DFT results

amorphous SiO₂ with 4.1×10¹⁴ OH/cm², reaction O-H* + Ru(EtCp)2 → O-Ru(EtCp)* + EtCpH (Ru(EtCp)2 = bis(ethylcyclopentadienyl)ruthenium) at a full inhibitor layer of 1,3-diisopropylimidazol-2-ylidene (bound by IiPr + H* → C9H17N2*; 0.7 per nm²), 1.45 nm² cell, gas at 10 Pa by transition-state theory on r²SCAN+rVV10 (remark: not checked against measurements; one patch of a glass that a learned potential made; the slab has a lower form; with estimated vibrations) => log10(k_des/s⁻¹) of the gaseous product at 250 °C -1.7, log10 of the site-normalized forward reaction rate in s⁻¹ at 250 °C, treating the reaction as irreversible -9.8
Ir in Fm3̄m, unsupported (100) film with a thickness of 1.16 nm, made, 6 atomic layers, with 6.7 O atoms/nm² adsorbed in an ordered layer on the top face by PBEsol on rescaled r²SCAN geometries (remark: this method missed its lab check on elements' work functions) => (Φ_top + Φ_bottom)/2 5.95 eV
pristine Ru(0001), MoCl5 adsorbed on a full inhibitor layer of trimethoxy(propyl)silane (bound by Si(nPr)(OMe)3 → SiC6H15O3* + ½ H2; 1.9 per nm²), less one molecule per cell,, 1.57 nm² cell by r²SCAN+rVV10 (remark: not checked against measurements) => molecular E_ads, negative for exothermic adsorption -6.24 eV
aqueous C2H4O3, singlet, protonated at alcohol O and carboxyl O; ligand, in any protonation state: glycolate by B3LYP-D4/C-PCM with no outer waters => maximum harmonic frequency ω_max 3784 cm^-1
N on O's site in amorphous InGaZnO4 of low density (5.53 g/cm³), mean over sites by HSE06 (relaxed in HSE06) (remark: a learned potential made the glass; not checked against measurements, and a related check on crystals missed) => trap depth Ec − Et (+1/0) 0.87 eV, trap depth Ec − Et (0/-1) 0.94 eV, trap level Et − Ev (+1/-1) 1.67 eV, trap level Et − Ev (+1/0) 1.70 eV, trap level Et − Ev (0/-1) 1.64 eV
Ca₂LiSi₃ in Pnnm, r2SCAN structure, axes c < a < b by HSE06 + Boltzmann transport with a constant relaxation time (remark: the same calculation in r2SCAN missed its lab check on Hall coefficients for a constant mean free path; so anisotropic that a polycrystal's value can lie far from the mean; numerically unsure, as it hardly conducts in one direction) => ordinary Hall coefficient for B ∥ a and ωcτ ≪ 1 at 295 K (RH < 0 for electrons) 5.43 ×10⁻¹⁰ m³/C, initial slope dρ_H/dB of the ordinary Hall resistivity for B ∥ b at 295 K (negative if electron-like) 11.6 ×10⁻¹⁰ m³/C, low-field ordinary Hall coefficient RH at 295 K for B ∥ c 14.9 ×10⁻¹⁰ m³/C, ordinary Hall coefficient R0 in the weak-field limit at 295 K, averaged over directions (negative for electron-like carriers) 10.6 ×10⁻¹⁰ m³/C
amorphous In-Ga-Zn oxide (In:Ga:Zn = 1:3:6), O atom (neighbours Zn at 1.92 Å (which has 4 O), Zn at 1.98 Å (4 O), In at 2.03 Å (5 O)), defect-free, quenched sample 4, rearranged to a lower form, 1 eV broadening, energy scale calibrated to ZnO's measured peak by r²SCAN with a full core hole (remark: such values missed their lab check; a learned potential made the glass) => O K-edge onset energy (σ = 0.25 Mb) 531.35 eV, O K-edge XAS intensity-weighted average energy (IWAE, 528–548 eV) 538.49 eV, 1st peak energy in O K-XANES (of 4 peaks) 533.1 eV, O K-edge NEXAFS peak energy (2nd peak out of 4) 536.7 eV, oxygen K-edge NEXAFS peak position (3rd peak out of 4) 542.6 eV, O K-edge XAS peak position (4th of 4 peaks) 546.7 eV
amorphous indium gallium zinc oxide with an atomic ratio of In:Ga:Zn = 2:2:1, O atom (of a hydroxyl; neighbours Ga at 1.82 Å (which has 4 O), In at 2.13 Å (6 O); H at 1.010 Å; 1.01 Å from the defect) at interstitial H (charge +1; as a hydroxyl; nearest metals Ga at 2.3 Å, Ga at 2.3 Å, Zn at 2.4 Å, Zn at 2.5 Å and In at 2.6 Å) by LAK with a full core hole on r²SCAN geometries (remark: such values missed their lab check; a learned potential made the glass; includes a lasting rearrangement of the glass) => oxygen K-edge absorption threshold shift ΔE relative to the same atom in the absence of the defect 1.11 eV, shift of the intensity-weighted mean energy of the O K-edge absorption vs. the same atom with the defect absent 1.16 eV
W(110) with adsorbed HCOO by rev-vdW-DF2 (remark: this method missed its lab check) => ΔE_form with H₂O, CH₄ and H₂ gases as the energy reference -0.20 eV
gas-phase dissociative ionization e⁻ + MoCl4(NMe2) → MoCl3(NMe2)⁺ + Cl + 2 e⁻ by B2GP-PLYP-D3(BJ)//ωB97X-D3(BJ) (remark: not checked against measurements; spin-contaminated) => thermodynamic energy threshold E_thr at 0 K 9.77 eV
clean TiN (100) facet, reaction [C5H7O2]* + TiCl4 → Cl* + [C5H7O2]TiCl3* at a full inhibitor layer of acetylacetone (enol) (bound by Hacac → C5H7O2* + ½ H2; 3.4 per nm²), less one molecule per cell,, 1.78 nm² cell by optB88-vdW//r²SCAN+rVV10 (remark: not checked against measurements) => reaction energy with the products still adsorbed, referenced to the separated reactants -1.22 eV
calcium-doped ZrO₂ in the polar Pca2_1 phase, Ca on 6.25% of cation sites with compensating V_O on 3.12% of O sites, stress-free, one quasi-random Zr30Ca2O62 cell by HSE06 (remark: the polar phase is strongly distorted) => mean static k value at fixed strain 31.4, static k value along the long a-axis at fixed strain 22.8, low-frequency dielectric constant along [010], clamped cell 30.3, polar-axis (c) static dielectric constant, strain-clamped 41.2
amorphous indium gallium zinc oxide with an atomic ratio of In:Ga:Zn = 1:1:2, O atom (bonded to 1 In, 1 Ga and 1 Zn; 3.76 Å from the defect) at an O vacancy holding two H (charge 0; as two H on metals; the missing O was bonded to 2 In and 2 Zn; nearest metals Zn at 2.1 Å, Zn at 2.2 Å, In at 2.2 Å, In at 2.5 Å and Zn at 3.5 Å) by r2SCAN (remark: not checked against measurements; a learned potential made the glass; with the core hole its sign may differ) => initial-state chemical shift of the O 1s binding energy from its mean in the defect-free film -0.27 eV, O 1s binding energy shift without final-state effects, relative to the same atom in the absence of the defect -0.09 eV
bare Rh(111) surface, surface Rh atom (bonded to 9 Rh, and to Cl of the adsorbate; level with the adsorbate-free surface's top heavy atom; one of 6 alike) beside reacted SOCl2 (split into OS (on Rh) and 2 × Cl (on Rh)), coverage 1.01 per nm² by RPBE ΔSCF on r²SCAN+rVV10 geometries (remark: other products may be lower) => rhodium 3d5/2 electron binding energy below the Fermi level after calibration against a single experimental peak 306.85 eV, Rh 3d5/2 core-level shift with respect to the substrate line -0.37 eV
the gas-phase dissociative ionization e⁻ + Sb(NMe2)2 → Sb(NMe2)⁺ + NMe2 + 2 e⁻ by ωB97M-V//ωB97X-D3(BJ) (remark: not checked against measurements) => thermodynamic energy threshold E_thr at 0 K 8.92 eV
amorphous In-Ga-Zn oxide (In:Ga:Zn = 3:1:2), O atom (bonded to 3 In and 1 Zn; 2.60 Å from the defect) at interstitial H (charge -1; as H on metal; nearest metals In at 1.7 Å, Zn at 2.4 Å, Zn at 2.4 Å, Zn at 2.5 Å and In at 2.8 Å) by r2SCAN (remark: not checked against measurements; a learned potential made the glass; usually not the lowest form at this charge; without the cell's charged background, about 0.2 eV higher per unit of positive charge; with the core hole its sign may differ) => initial-state chemical shift of the O 1s binding energy from its mean in the defect-free film -0.06 eV, O 1s binding energy shift without final-state effects, relative to the same atom in the absence of the defect -0.35 eV
C migration toward the interior of CoSi₂ at its Co/Si-terminated (110) facet, 1.2 C atoms/nm², from its most stable site on the surface to that up to 2.15 Å deep by RPBE on rescaled rev-vdW-DF2 geometries (remark: not checked against measurements; a lower route may have been missed) => ZPE-uncorrected overall barrier 0.81 eV
amorphous indium gallium zinc oxide with an atomic ratio of In:Ga:Zn = 2:1:1, O atom (neighbours Ga at 1.92 Å (which has 5 O), In at 2.08 Å (6 O), In at 2.11 Å (6 O)), defect-free, quenched sample 4, 1 eV broadening, energy scale calibrated to ZnO's measured peak by LAK with a full core hole on r²SCAN geometries (remark: not checked against measurements; a learned potential made the glass) => O K-edge absorption intensity at the top of peak 1 of 4 (as a cross section) 0.86 Mb, O K-edge XANES peak height (absolute cross section, 2nd of 4 peaks) 0.77 Mb, photoabsorption cross-section σ at the 3rd of 4 O K-edge peaks 0.75 Mb, oxygen K-edge X-ray absorption cross section at peak 4 of 4 0.47 Mb
CN₄Si₂ in Aea2, In-on-Si substitution by HSE06 (remark: not checked against measurements) => free-to-bound emission linewidth at 300 K (electron capture in charge state 0) 0.75 eV
polar orthorhombic (Pca2_1) HfO₂, Ta on 12.5% of cation sites, compensating cation vacancies on 3.12% of cation sites, stress-free, one quasi-random Hf27Ta4O64 cell, uniform polarization reversal through the tetragonal structure by HSE06 on r²SCAN+rVV10 geometries (remark: the tetragonal structure is distorted) => theoretical bandgap energy (at the transition state) 5.38 eV
HN(CH₃)₂(a) → N(CH₃)₂(a) + H(a) on the Si-terminated (110) face of Mo₃Si by RPBE//rev-vdW-DF2 (remark: not checked against measurements) => energy change of the surface reaction, each species adsorbed on its own 0.42 eV
AlMe3 adsorbed on bare anatase TiO2(101), coverage 0.86 per nm², intact by RPBE-D3//r²SCAN+rVV10 (remark: not checked against measurements) => adsorption energy relative to ½ Al2Me6 -0.96 eV
free-standing ZrO₂ slab (parent phase: monoclinic P21/c, orientation: (1̄01), cation layers: 8), with 1 × (3 O replaced by 2 N) on each face per 35 Å² cell by r²SCAN+rVV10 (remark: not checked against measurements) => E_surf (mean of both faces, relative to the crystal and free NH3 and H2O at 0 K) 3.76 J/m2, energy measured from bulk monoclinic (P21/c) and reservoirs of free NH₃ and H₂O at 0 K 1037.1 meV per cation, energy to replace 3 O of the bare film with 2 N, using NH₃ and producing H₂O (negative if favored) 4.644 eV, magnitude of the vacuum potential step across the slab 0.00 eV, ionization energy shift with respect to the bare film (referenced to the bulk band edge, average of both faces) 0.24 eV
S substituting for Si at the coincidence interface of B20 CoSi(001) with two sheets of graphene, one solute atom per 0.77 nm², matched at 4:15 surface cells, rotated by 15°, graphene strained by 0.8% and -3% by r²SCAN+rVV10 (remark: not checked against measurements; an idealized interface, with no sites tried inside the graphene; may not be fully relaxed; the host has moments that may be an artifact; the interface was relaxed in a higher electronic state) => E_seg,min (from a substitutional site in bulk CoSi, negative if bound) -2.37 eV
4H-CSi, Mn in an interstitial position, in the lowest form on its migration path by HSE06 (remark: the supercell may bias an open shell's anisotropy; not checked against measurements) => lowest diagonal component of the elastic dipole tensor in its principal axes, for charge state +2 and a Fermi level at the valence band edge (positive if it swells the crystal) 12.6 eV, second-largest principal value of the elastic dipole tensor Pij at q = +2 with the Fermi level at the valence band edge (positive sign for expansion) 21.3 eV, largest principal elastic dipole component, q = +2, Fermi level referenced to and set at the VBM (positive sign for lattice dilation) 21.3 eV
H-passivated Si(001)-2×1, except at the reaction site, with a single Ge atom in the closest non-bonded top-layer site of the same type, reaction SiHCl3(g) → SiHCl2* + Cl* (dissociative adsorption) at the two atoms of one dimer (bare Si and bare Si), 2.36 nm² cell by transition-state theory on r²SCAN+rVV10 (remark: this method missed its lab check on barriers) => log k (base 10, s⁻¹) referenced to the adsorbed state, T = 800 °C 11.0, log k (base 10, s⁻¹) referenced to the adsorbed state, T = 1000 °C 11.1
isolated Ne⁰–Hf⁰ atom pair, lowest electronic state found, spin-unrestricted by scalar-relativistic MP2 (remark: less sure, as one determinant describes the pair poorly; unlike r2SCAN's) => Nα − Nβ at R = 0.9 Å 2
CuGe₄Hf₂ in Cmcm, r2SCAN structure, axes c < a < b by r²SCAN + spin-orbit coupling + Boltzmann transport with a constant mean free path (remark: not checked against measurements) => relative resistivity change in a transverse magnetic field (orbital effect, averaged over three axes, B times mean free path of 100 T nm) 3.3 %, relative resistivity change in a transverse magnetic field (orbital effect, averaged over three axes, B times mean free path of 1000 T nm) 82 %, orbital LMR at B × MFP = 100 T nm (mean of three axes) 1.6 %, orbital LMR at B × MFP = 1000 T nm (mean of three axes) 22 %
interstitial hydrogen in amorphous indium gallium zinc oxide (In:Ga:Zn = 10:1:1), 177-atom sample no. 4 by HSE06 (relaxed in HSE06) (remark: a learned potential made the glass; the activation energy is too high, to judge by measurements) => macroscopic migration barrier, highest saddle on the easiest long-range path minus deepest-site energy, q = +1 1.49 eV
β-phase Ga₂O₃ (C2/m) doped on Ga sites to Nb/(Nb + Ga) = 2.5 at.% (9.5×10²⁰ Nb atoms/cm³), periodic array of neutral dopants, site beside 6 O, at the undoped r2SCAN lattice, a competing form, moved to the site beside 4 O, site symmetry m by r2SCAN (remark: not checked against measurements) => energy relative to the preferred form with site symmetry m 0.66 eV, average Nb nearest-neighbor distance 1.933 angstrom, d_min(Nb–NN) 1.865 angstrom, length of the longest bond between niobium and its nearest neighbours 1.977 angstrom, magnitude of the Nb off-centring from the lattice site 0.37 angstrom, total spin moment per impurity 1 μB
epitaxial Ir film lattice-matched in plane to the bare TiC(100) substrate, 3 monolayers by r²SCAN+rVV10 => electronic work function (EWF) 5.28 eV, nearest-neighbor distance from the first layer to substrate C 1.97 angstrom, first-layer Bader charge per atom -0.16 e, top-layer spin magnetic moment per atom (Hirshfeld, absolute value) 0.01 μB, d-band center of the top layer relative to the Fermi level -2.00 eV
Si in Fd3̄m, cobalt interstitial at the extrinsic Frank partial, Burgers vector 1/3⟨111⟩, line along ⟨110⟩, fault plane (111), core structure: 5/7 ring, with every atom fourfold, one defect per 15.4 Å of line by HSE06 on r²SCAN geometries (remark: not checked against measurements) => thermodynamically stable defect charge state at the core, midgap Fermi level 0.00 e, most stable charge state in the bulk with the Fermi level at mid-gap 1 e, ε(+1/0) − E_VBM,bulk at the core 0.49 eV, (+1/0) transition level above the bulk valence band maximum for the defect in bulk material 1.13 eV